Simulation summary

1. In5GaAl2N6Sb2 in Pm: DFT-LDA electronic DOS in a window of about ±0.4 eV centered on the Fermi energy 0.148 states/eV per atom
2. Ta2InSnS4 in P-6m2, -0.75% uniaxial strain along [0001]: DFT (PBEsol) electronic DOS in a window of about ±0.4 eV centered on the Fermi energy 0.333 states/eV per atom, strain energy E_s 0.641 meV/atom, tension-positive uniaxial stress -1.224 GPa
3. Si5C3Ge2 in I-4m2, (001) plane strained biaxially by +0.8%: DFT (PBEsol) lattice parameter along the a axis 3.340 angstrom, lattice constant c 24.92 angstrom, ρ 3.844 g/cc, ⟨d_NN⟩ 2.021 angstrom, d_min(Ge–first shell) 2.317 angstrom, distance from germanium to the furthest atom in its first coordination sphere 2.323 angstrom
4. Co3NiSiGe in Pm: DFT-LDA net magnetic moment μ 0.1 Bohr magnetons per atom
5. CuInSe2 in P-4m2: PBEsol0 calculated min. direct gap 0.820 eV; vs experimental value: CuInSe2 (chalcopyrite, I-42d): band gap = 1.02 eV (300 K)
6. BiSbSe3, sheet: HSE03 (remark: doubtful) E_vac − E_VBM 5.9 eV
7. ordered Hf0.75Ti0.25N in Cmmm, (100) plane strained biaxially by +2%: DFT (r2SCAN) distance from hafnium to the furthest atom in its first coordination sphere 2.274 angstrom, out-of-plane strain ε_⊥ for the (100) orientation -1.253 %
8. ordered W0.5Mo0.5O3 in Cmm2, ε_[001] = +1.5%, uniaxial: HSE06@PBE calculated bandgap 2.6 eV
9. hcp Zn in P63/mmc: LDA (VWN) electronic DOS in a window of about ±0.2 eV centered on the Fermi energy 0.183 states/eV per atom, average electron speed at the Fermi level 14.47 10⁵ m/s
10. rock-salt TiN in Fm-3m, +1.5% biaxial strain in the (110) plane, other dimensions held: DFT (r2SCAN) electronic DOS in a window of about ±0.2 eV centered on the Fermi energy 0.423 states/eV per atom, average electron speed at the Fermi level 7.133 10⁵ m/s
11. ZnSnO3 in C2/m, ε_[010] = -1%, uniaxial: DFT (PBEsol) (remark: doubtful) directional harmonic mean hole mass ⟨1/m_h*⟩⁻¹ 2.829 m₀
12. Sr2SnTiO6 in P4/mmm, initial space group P4/mmm: DFT-LDA (remark: doubtful: it includes the strain energy of another functional's geometry) E_form -3.0 eV per atom
13. Hf5CN4 in R-3m, -3.6% biaxial strain in the (0001) plane, other dimensions held: DFT (PBEsol) electronic DOS in a window of about ±0.2 eV centered on the Fermi energy 0.267 states/eV per atom, strain energy E_s 68.15 meV/atom, ⟨σ_∥⟩ (tension positive) -27.75 GPa
14. YScAlN3 in Cm: PET-OMat-S (machine-learned potential) E_form -1.5 eV per atom
15. WSeTe, sheet: DFT (r2SCAN) E_vac − E_VBM 5.0 eV
16. Cd3Hg3SeTe5 in Cm: DFT (PBEsol) E_form -0.3 eV per atom